We ran HSE06@PBE on monoclinic AlGa3N4 in Pm and found that its calculated band gap is 3.5 eV. In experiments on Al0.25Ga0.75N (alloy, amorphous), the optical gap is 4.1 eV (film, from transmission cutoff near 300 nm, UV-visible transmission).